Computed values

Compound  Case  Theory  Remark  log10(k/s⁻¹) from the adsorbed state at 250 °C
amorphous HfO₂ with 6.7×10¹⁴ OH/cm²  reaction Hf(NMe2)4 → HfC8H24N4(H)* (in which the surface's O-H bond parts, with what it took from the surface in brackets; Hf(NMe2)4 = tetrakis(dimethylamido)hafnium) at a full inhibitor layer of HCOOH (bound by HCOOH + OH* → CHO2* + H2O; 6.7 per nm²), less one molecule per cell,, 1.19 nm² slab cell, gas phase at 10 Pa  transition-state theory on rev-vdW-DF2//r2SCAN+rVV10  not checked against measurements; an unconfirmed saddle; one patch of a glass that a learned potential made; with estimated vibrations  4.9